First-principles data

Li$_3$Ni$_2$Sc (P4/mmm)
functional: r²SCAN
volume: 15 Å³ per atom

Co$_5$P$_2$Si (P1)
functional: r2SCAN+rVV10
remark: the magnetic order is undecided
magnetic moment: 0.1 μB per atom

IrMn$_2$Pd$_4$Zn$_5$ (P4/mmm)
functional: r²SCAN
largest atomic moment: 3.85 μB
magnetisation: 0.00 T
size of the spin polarisation at Fermi level: 0.00 %
lead of parallel spins over the best other order: -252 meV per magnetic atom

V6C5 (P3112)
functional: PBEsol+DMFT at 600 K with a fixed double counting, paramagnetic
paramagnet's gap by DMFT: 0.0 eV
mass enhancement by DMFT: 1.20
electronic heat capacity coefficient γ by DMFT, per formula unit: 14.8 mJ/(mol K²)
largest instantaneous local moment along one axis by DMFT: 1.74 μB
paramagnet's largest lasting local moment along one axis by DMFT: 0.13 μB
experimental value: V6C5 (phase not stated): band gap = 0 eV (metallic, no gap)

BaO$_{12}$Sc$_2$Se$_4$ (P$\bar{1}$)
functional: HSE
calculated least direct gap: 5.61 eV

NbFe2Rh3 (P4mm)
functional: r²SCAN
volume: 14 Å³ per atom

Cu$_3$LuO$_4$ (Pm$\bar{3}$n)
functional: r2SCAN+U
remark: the magnetic order is undecided
magnetic moment: 0.2 μB per atom

Ni2MnGeO6 (P1)
functional: r2SCAN+U
remark: the magnetic order is undecided
magnetic moment: 0.7 μB per atom